Simulation summary

Compound  Space group  Case  Functional  Mean atomic volume [Å³ per atom]
RbTaSI4  C2  -  r2SCAN+D3(BJ)+SOC  37.3
Cd3HgTe4  R3m  at 0.5 GPa  r²SCAN  34.9